Calculated properties

## bare (111) face of Pt, one impact of a neutral 6.8 eV Xe atom, incident at 30° from the normal, on a line that passes 1.38 Å from Pt at the top and 1.86 Å from Pt at the top, slab at 0 K
r2SCAN molecular dynamics results
remark: not checked against measurements; one trajectory, not a mean
number of the slab's bonds left broken: 0.00

## bare (110) face of W, one impact of a neutral 25 eV Ar atom, incident along the normal, aimed at a point 0.1 Å from the middle of the widest gap between the top atoms, on a line that passes 1.57 Å from W at the top and 1.73 Å from W at the top, slab at 0 K
r2SCAN molecular dynamics results
remark: not checked against measurements; one trajectory, not a mean
number of the slab's bonds left broken: 0.00

## bare (110) face of Mo, one impact of a neutral 15 eV Ar atom, incident along the normal, on a line that passes 0.87 Å from Mo at the top and 0.84 Å from Mo 2.1 Å below the top, slab at 0 K
r2SCAN molecular dynamics results
remark: not checked against measurements; one trajectory, not a mean
number of the slab's bonds left broken: 0.00

## graphite cut parallel to the (0001) plane, one impact of a neutral 14 eV Ar atom, incident at 60° from the normal, on a line that passes 1.79 Å from C at the top and 1.37 Å from C at the top, slab at 0 K
PBEsol molecular dynamics results
remark: not checked against measurements; one trajectory, not a mean
number of the slab's bonds left broken: 0.00

## Br/Si(100)-(2×1) (two Br per dimer, one on each atom), one impact of a neutral 15 eV Ar atom, incident along the normal, on a line that passes 0.93 Å from Br 2.1 Å above the top and 0.70 Å from Si at the top, slab at 0 K
r2SCAN molecular dynamics results
remark: not checked against measurements; one trajectory, not a mean
number of the slab's bonds left broken (between the atoms that remain, after relaxing): 2
number of new bonds in the slab (between the atoms that remain, after relaxing): 2

## fluorinated monoclinic HfO2(-111), with 18.3 F per nm², one impact of a neutral 25 eV Ar atom, incident along the normal, aimed at a point 0.1 Å from the highest atom, which is F, on a line that passes 0.08 Å from F 1.8 Å above the top and 0.69 Å from Hf at the top, slab at 0 K
PBEsol molecular dynamics results
remark: not checked against measurements; one trajectory, not a mean
number of the slab's bonds left broken (between the atoms that remain, after relaxing): 13
number of new bonds in the slab (between the atoms that remain, after relaxing): 7